DFT results

Q: What does r2SCAN+rVV10 give for InTaO₂ [P6₃/mmc] (remark: with most of the surface rearranged)?
A: The surface energy weighted by Wulff facet area fractions is 1.10 J/m^2, the fractional area of the dominant set of symmetry-equivalent faces on the Wulff polyhedron is 36 %, the flatness of the crystal's equilibrium form is 1.57, the elongation of the Wulff polyhedron is 1, the degree of sphericity of the equilibrium crystal habit is 0.92 and the formation energy E_f of 5 nm NPs is -1.959 eV per atom.

Task: estimate the r²SCAN result for Pb3O4 [P42/mbc] (face: (0 0 1)).
Answer: surface energy weighted by Wulff facet area fractions 0.37 J/m^2, fractional area of the dominant set of symmetry-equivalent faces on the Wulff polyhedron 54 %, flatness of the crystal's equilibrium form 1, elongation of the Wulff polyhedron 2.49, degree of sphericity of the equilibrium crystal habit 0.84 and formation energy E_f of 5 nm NPs -1.103 eV per atom

Q: What does r2SCAN+U+rVV10 give for alpha-Cs2MoO4 [Pnma]?
A: The surface energy weighted by Wulff facet area fractions is 0.33 J/m^2, the fractional area of the dominant set of symmetry-equivalent faces on the Wulff polyhedron is 27 %, the flatness of the crystal's equilibrium form is 1.1, the elongation of the Wulff polyhedron is 1.03, the degree of sphericity of the equilibrium crystal habit is 0.95 and the formation energy E_f of 5 nm NPs is -2.143 eV per atom.

Task: estimate the r²SCAN result for Lu₂Ti₂O₅Se₂ [I4/mmm].
Answer: surface energy weighted by Wulff facet area fractions 0.24 J/m^2, fractional area of the dominant set of symmetry-equivalent faces on the Wulff polyhedron 84 % and elongation of the Wulff polyhedron 1

Task: estimate the r2SCAN+rVV10 result for KSi₃P₃ [Pbam].
Answer: surface energy weighted by Wulff facet area fractions 0.69 J/m^2, fractional area of the dominant set of symmetry-equivalent faces on the Wulff polyhedron 43 %, flatness of the crystal's equilibrium form 1.92, elongation of the Wulff polyhedron 1.05, degree of sphericity of the equilibrium crystal habit 0.86 and formation energy E_f of 5 nm NPs -0.235 eV per atom

Task: estimate the r²SCAN result for Na₂BaLa₂Ti₄O₁₃ [I4/mmm].
Answer: surface energy weighted by Wulff facet area fractions 0.78 J/m^2, fractional area of the dominant set of symmetry-equivalent faces on the Wulff polyhedron 52 %, flatness of the crystal's equilibrium form 2.14, elongation of the Wulff polyhedron 1, degree of sphericity of the equilibrium crystal habit 0.81 and formation energy E_f of 5 nm NPs -3.226 eV per atom

Task: estimate the r2SCAN+rVV10 result for CsAlTe₂ [C2/c].
Answer: surface energy weighted by Wulff facet area fractions 0.31 J/m^2, fractional area of the dominant set of symmetry-equivalent faces on the Wulff polyhedron 31 %, flatness of the crystal's equilibrium form 1.46, elongation of the Wulff polyhedron 1.01, degree of sphericity of the equilibrium crystal habit 0.90 and formation energy E_f of 5 nm NPs -0.911 eV per atom

Q: What does r2SCAN+rVV10 give for Rb₂Sc₅MgIr₈Ge₂ [I4/mmm]?
A: The surface energy weighted by Wulff facet area fractions is 0.41 J/m^2, the fractional area of the dominant set of symmetry-equivalent faces on the Wulff polyhedron is 84 %, the flatness of the crystal's equilibrium form is 9.6, the elongation of the Wulff polyhedron is 1 and the degree of sphericity of the equilibrium crystal habit is 0.45.

Q: What does r²SCAN give for ScAlO3 [C2/m]?
A: The surface energy weighted by Wulff facet area fractions is 1.05 J/m^2, the fractional area of the dominant set of symmetry-equivalent faces on the Wulff polyhedron is 46 %, the flatness of the crystal's equilibrium form is 1.8, the elongation of the Wulff polyhedron is 1.31, the degree of sphericity of the equilibrium crystal habit is 0.80 and the formation energy E_f of 5 nm NPs is -3.443 eV per atom.

Task: estimate the GGA-PBEsol result for Hf₅In₂B₈ [P-6m2].
Answer: surface energy weighted by Wulff facet area fractions 1.06 J/m^2, fractional area of the dominant set of symmetry-equivalent faces on the Wulff polyhedron 74 %, flatness of the crystal's equilibrium form 5.46, elongation of the Wulff polyhedron 1, degree of sphericity of the equilibrium crystal habit 0.59 and formation energy E_f of 5 nm NPs -0.720 eV per atom

Q: What does r²SCAN give for KSc₂₀As₁₆Te₈ [P-3m1]?
A: The surface energy weighted by Wulff facet area fractions is 0.25 J/m^2, the fractional area of the dominant set of symmetry-equivalent faces on the Wulff polyhedron is 70 %, the flatness of the crystal's equilibrium form is 5.48, the elongation of the Wulff polyhedron is 1, the degree of sphericity of the equilibrium crystal habit is 0.57 and the formation energy E_f of 5 nm NPs is -1.390 eV per atom.

Q: What does r²SCAN give for GdScTeO6 [P321]?
A: The surface energy weighted by Wulff facet area fractions is 1.29 J/m^2, the fractional area of the dominant set of symmetry-equivalent faces on the Wulff polyhedron is 59 %, the flatness of the crystal's equilibrium form is 1.06, the elongation of the Wulff polyhedron is 1, the degree of sphericity of the equilibrium crystal habit is 0.95 and the formation energy E_f of 5 nm NPs is -2.588 eV per atom.